DFT results

Task: estimate the rev-vdW-DF2 result for NiCp adsorbed on Al/Ni-terminated NiAl(110) precovered with 1.8 Ni(Cp) per nm² (1.64 nm² cell) (remark: this method missed its lab check on clean surfaces).
Answer: formation energy referenced to solid Ni and gas-phase CH₄ and H₂ 5.05 eV

Task: estimate the rev-vdW-DF2 on r2SCAN+rVV10 geometries result for one H2O molecule in amorphous silicon oxycarbide with 9% C and no H (modelled as Si42C10O64) (at one cell's lowest site, centred 2.67 Å from the nearest atom of the undisturbed glass, closest contact H to O 1.94 Å) (remark: not checked against measurements; the glass is a bond-switching model; for the intact gas, which may also react with the glass).
Answer: insertion energy (from the gas phase, negative when bound) -0.56 eV

Task: estimate the r2SCAN-D4/SMD//B3LYP-D4 result for the cleavage of the Si–H bond in the silicon cluster model Si(SiH₃)₂(OH)–H by HF in aqueous solution (3 further explicit waters, etchant at 1 mol/L, associative path) (remark: this method missed its lab check).
Answer: ΔG of the reactant complex vs. separated reactants (25 °C) 16.4 kJ/mol, G_rel of the intermediate (adduct, 25 °C, separated reactants as reference) 55.8 kJ/mol, G_rel of the second TS (Si–H bond rupture with H transfer, 25 °C, zero at the isolated reactants) 48.6 kJ/mol and Gibbs energy ΔG of the post-reactive complex relative to the reactants at infinite separation (25 °C) -69.4 kJ/mol

Task: estimate the rev-vdW-DF2 result for Cl* on O-precovered, Si-terminated tetragonal MoSi₂(112) (12.1 O/nm²) (1.24 nm² cell) (remark: the surface itself rearranges; the layer has a lower arrangement that the search missed; may include a further rebuilding of the surface).
Answer: nearest surface Si distance from adsorbate Cl 2.08 Å

Q: What does RPBE on rescaled r2SCAN geometries give for a free-standing 1.09 nm diameter [111] nanowire of AlPt [P2₁3] (54 atoms per repeat, as Al27Pt27) (remark: partly reconstructed from the ideal cut)?
A: The N(EF) is 0.476 states/(eV atom).

Q: What does DFT-r2SCAN give for the Σ7 (321)[-111] symmetric tilt grain boundary in L12 Al3Sc (remark: not checked against measurements)?
A: The interfacial work of separation is 2.06 J/m^2.

Task: estimate the optB86b-vdW on r2SCAN geometries result for dissolved Na in tungsten monocarbide [P6̄m2] (rich limits set by the pure elements or spontaneous vacancies, ignoring other compounds) (remark: not checked against measurements).
Answer: Q_int (equilibrium, W-rich, from the most stable site) 6.89 eV and Q_int (equilibrium, C-rich, from the most stable site) 7.38 eV

Q: What does DFT-r2SCAN give for N_O–Sn_Hf in monoclinic hafnium(IV) oxide [P2₁/c] (charge -1, on the O site with 4 Hf at 2.14 to 2.25 Å) (remark: such values missed their lab check, which had only other elements; the frozen core may make Hf's shifts 10 to 20% too large)?
A: The Hf 4f EB(defective) − EB(pristine) in the initial-state picture for an atom 2.6 Å from the defect centre is -0.49 eV, the Hf 4f EB(defective) − EB(pristine) in the initial-state picture for an atom 2.8 Å from the defect centre is -0.55 eV, the Hf 4f EB(defective) − EB(pristine) in the initial-state picture for an atom 3.0 Å from the defect centre is -0.31 eV and the Hf 4f EB(defective) − EB(pristine) in the initial-state picture for an atom 3.6 Å from the defect centre is -0.31 eV.